Formula, Symmetry, Case, Method, Remark, Result
AlGaSb2, P-4m2, "Al-site Rh, chemically ordered alloy", hybrid DFT (HSE06), a lower state may be missing, max. stable charge state q 1 e
bixbyite Y2O3, -, "O-site F next to O-site F, spin-1/2 center with charge -1 and roughly C1 symmetry", r2SCAN on HSE06 geometries, -, total spin-up minus spin-down population of the F atoms 0.00 electrons; total spin-up minus spin-down population of the O atoms 0.35 electrons; total spin-up minus spin-down population of the Y atoms 0.65 electrons
(101) surface of α-cristobalite SiO2 with 4.9 Q³ silanols/nm², -, "gain peak (mostly the O-H stretch of weakly hydrogen-bonded OH bonded to Si) in the infrared difference spectrum (after less before, reacting groups only, field normal to the surface, 20 cm-1 line width) of the step O-Hf(OMe)3* + H2S → O-Hf(OMe)2(SH)* + MeOH (earlier: Hf(OMe)4 monomer binds at O-H and loses OMe as MeOH), 1.6 nm² surface cell", r2SCAN+rVV10, not checked against measurements; the product may have lower forms, ΔIIR gained per cell (equal-height single line) 160 km/mol
AlH2(CH3) on Al-terminated ZrAl3(110) with the ZrAl₃-type (D0₂₃) structure, -, -, rev-vdW-DF2, this method missed its lab check, "chemisorption or physisorption energy (negative if bound) -2.21 eV; reaction energy of formation from solid aluminum, gaseous CH4 and gaseous H2 -0.63 eV"
H-terminated Ge(110) with one H per top-layer Ge atom, -, "etch step (*Ge)(*GeH)GeF2 + F(g) → (*GeH)GeF3 + *Ge• (F• breaking the Ge-Ge back bond; once the site has reacted with 1 HF), 1.36 nm² supercell", RPBE//r2SCAN+rVV10, not checked against measurements, ΔE_rxn (separated reactants → product) -3.65 eV
bilayer of WSiGeN4 (N-Si-N-W-N-Ge-N from the bottom) on WSi2N4 midway between AbBcBbA BcCaCcB and AbBcBbA CaAbAaC stacking, -, "stacking listed bottom to top, anions in uppercase, layers strained to a common in-plane lattice constant", DFT (LDA), not checked against measurements, "relative stacking energy (reference: AbBcBbA BcCaCcB) 10.85 meV per unit cell; interlayer distance between facing atomic planes 3.104 Å; Δφ (electrostatic potential in vacuum, above minus below) -537.6 mV"
monoclinic HfO2, -, "Hf-site Nb next to an interstitial N atom, charge -1, spin 1/2, about C1 symmetry, nucleus: Nb with 7 O at 2.00 to 2.33 Å and 1 N at 2.10 Å, part of the defect and with the most spin", DD-PBE0 on HSE06 geometries, not checked against measurements; this charge is never the stable one, nuclear quadrupole coupling constant for niobium-93 68.6 MHz
rhombohedral TiBaO3, -, Ba-site Mg, DFT (r2SCAN), -, "net atomic charge of Mg from Bader analysis, defect charge state +2 1.78 e; net atomic charge of Mg from Bader analysis, defect charge state 0 1.77 e"
glassy GeSe, -, "reaction Ge-Se + NH3 → Ge-NH2 + H-Se of one molecule with one Ge-Se bond, scission of a representative 2.4 Å bond, with 4 Se around the attacked germanium and 2 Ge subtending 98° at the leaving selenium", r2SCAN on r2SCAN+rVV10 geometries, not checked against measurements; a learned potential made the glass; other bonds change too, relative energy ΔE of the reactant complex (free gas + empty glass = 0) 0.44 eV
diffusion of the interstitial O along the Σ7 (321)[-111] symmetric tilt grain boundary in CsCl-type RuAl, -, -, DFT (PBEsol), not checked against measurements, point-defect segregation energy from bulk RuAl (negative if exothermic) -1.03 eV
IrO2, P42/mnm, "He trapped at a vacancy of Ir, He next to 6 O, including the vacancy's formation, He taken from He gas, removed Ir referred to the pure element", r2SCAN+rVV10 on rescaled r2SCAN geometries, not checked against measurements, solution energy without ZPE correction 5.00 eV; zero-point-corrected dissolution energy (zero-point term from r²SCAN) 5.10 eV
MgO, Fm-3m, "Mg-site Ti next to the Mg vacancy, charge -2, spin 1, about C2v symmetry, nucleus: O with 6 Mg at 2.10 to 2.12 Å, 4.76 Å from the atom with the most spin, mean of 4 alike", PBEsol on HSE06 geometries, -, isotropic part of the ¹⁷O hyperfine tensor -1.62 MHz; ¹⁷O anisotropic hfi parameter (A∥ − a)/2 -0.12 MHz; e²qQ/h for ¹⁷O 0.06 MHz; spin-up minus spin-down electron count in the atom's Voronoi cell 0.001 electrons